Simulation summary

We ran SevenNet-0 (machine-learned potential) on Ru3Pt2 [I4/mmm, No. 139] and found that its volume per atom is 14.9 Å3/atom.